First-principles data

- tetragonal Ti<sub>2</sub>CN (No. 141), one F atom captured by the C monovacancy: r²SCAN+rVV10 on rescaled r²SCAN geometries (remark: not checked against measurements; the lowest interstitial has a host atom off its site, which may take a high barrier to reach; in the undisturbed crystal it would dissolve less, bind to vacancies much more strongly and perhaps move faster; the lone vacancy reconstructs, with one N atom moved from its own site to a site of C) log10 of the vacancy-to-host-atom ratio at which half of the fluorine is trapped at 100 °C -70.0, log10 of the vacancy-to-host-atom ratio at which half of the fluorine is trapped at 400 °C -38.8, log10 of the vacancy-to-host-atom ratio at which half of the fluorine is trapped at 800 °C -24.3